| crystal | space group | system | method | remark | result |
|---|---|---|---|---|---|
| Si4O5N2 on (001)-oriented Si | - | Si atom (bonded to 2 O at 1.64 to 1.67 Å, 1 N at 1.73 Å and 1 Si at 2.42 Å; 1.5 Å from the defect's centre; 1.5 Å into the amorphous Si4O5N2 from the interface) at an N vacancy (charge 0; spin moment 1 μB; 0.4 Å into the amorphous Si4O5N2 from the interface) in a stack | PBEsol ΔSCF on HSE06 geometries | atoms' shifts narrowly missed their lab check; one small model of the interface; the frozen core made Si's shifts 12% too large in test molecules; includes this model's interface dipole | silicon 2p chemical shift excluding final-state screening, referred to the average photoemission line inside the Si without the defect 1.34 eV; final-state contribution to the Si 2p core-level shift relative to the mean line inside defect-free Si 0.96 eV |
| CH3I_ad → CH3_ad + I_ad on the (010) facet of ScSi terminated by both Sc and Si (axis lengths c < a < b) | - | - | RPBE//rev-vdW-DF2 | not checked against measurements | reaction energy relative to isolated adsorbed species, without coadsorbate interactions -2.29 eV |
| reaction Mo((CH3)3CNH)((CH3)3CN)(NH)* → Mo((CH3)3CNH)((CH3)3CN)N* + H* on Mo/N-terminated β-Mo2N(001) | - | - | rev-vdW-DF2 | this method missed its lab check | activation energy (E_a) relative to the adsorbed reactant state 0.89 eV |
| cubic InSb | F-43m, no. 216 | (111) facet, stepped cleavage, slab 18.9 Å thick, in-plane lattice vectors of 9.27 and 9.27 Å at 60° to each other, antimony atom 0.11 Å deeper than the top atom of one face | r2SCAN | may depend on the slab's thickness | Bader charge -0.61 e; d_min(Sb-In) 2.879 Å |